B2 CuBe by r²SCAN => plasma energy (minimum over polarisation directions) 9.73 eV, flat-surface absorptance averaged over the solar spectrum 9 %, plasmonic quality factor −ε<sub>1</sub>/ε<sub>2</sub> at 800 nm 11.25, 800 nm reflectivity 97 %, daylight transmittance at a film thickness of 10 nm 58 %